Calculated properties

Hf2TiSnS6Se2 (space group Cm) by r2SCAN-L (remark: doubtful: it includes the strain energy of another functional's geometry) → enthalpy of mixing ΔH_mix from the Pm end members HfTiS3Se and HfSnS3Se 15.57 meV atom⁻¹